Simulation summary

Crystal; Symmetry; Theory; Enthalpy of formation [eV atom⁻¹]
NiZnSi; P42/mmc; SCAN; -0.15
MgAl2Se4; No. 82; PET-MAD-S 1.6 (machine-learned potential); -1.17